Computed values

* low-cristobalite SiO2 (101) facet terminated by single silanols at 4.9/nm², Ga atom (in C6H19GaHfN3O2; bonded to 2 O, and to 2 O of the surface) of the adsorbed product of the step Ga-O-H* + Hf(NMe2)4 → Ga-O-Hf(NMe2)3* + HNMe2 (earlier: GaMe3 binds at O-H and loses Me as CH4, then H2O replaces the grafted group's Me with OH, releasing CH4 (twice)), adsorption density 0.61 nm⁻²: PBEsol ΔSCF on r2SCAN+rVV10 geometries (remark: its lab check passed, but had no case like this; its calibration, in a metal, may not carry over; the product may have lower forms) core-level Ga 2p3/2 binding energy (from the vacuum level of the adsorbate-free surface, calibrated to one measured line) 1123.53 eV
* bare (010) face of beta-Ga2O3, surface Ga atom (bonded to 3 O; 0.4 Å below the surface's top heavy atom; one of 4 alike): HSE06 ΔSCF on r2SCAN+rVV10 geometries (remark: its lab check passed, but had no case like this; the surface is metastable, as it has a lower form; its calibration, in a metal, may not carry over) core-level Ga 2p3/2 binding energy (from the vacuum level, calibrated to one measured line) 1123.72 eV
* a-InGaZnO4 (6.9 OH/nm²), surface Ga atom (bonded to 3 O, and to F of the adsorbate; 1.3 Å below the adsorbate-free surface's top heavy atom) beside reacted F2 (split into F (on Ga and Zn) and F (on Ga)), adsorption density 0.86 nm⁻²: PBEsol ΔSCF on r2SCAN+rVV10 geometries (remark: its lab check passed, but had no case like this; one small patch, and a learned potential made the glass; the surface is metastable, as it has a lower form; its calibration, in a metal, may not carry over; other products may be lower) core-level Ga 2p3/2 binding energy (from the vacuum level of the adsorbate-free surface, calibrated to one measured line) 1122.26 eV
* bare GaAs(110) surface, surface Ga atom (bonded to 3 As, and to N of the adsorbate; 0.1 Å below the adsorbate-free surface's top heavy atom) beside the adsorbed product of the step SiMe3(NMe2) → SiMe3* + NMe2*, adsorption density 0.74 nm⁻²: PBEsol ΔSCF on r2SCAN+rVV10 geometries (remark: its lab check passed, but had no case like this; its calibration, in a metal, may not carry over; the product may have lower forms) core-level Ga 2p3/2 binding energy (from the vacuum level of the adsorbate-free surface, calibrated to one measured line) 1121.35 eV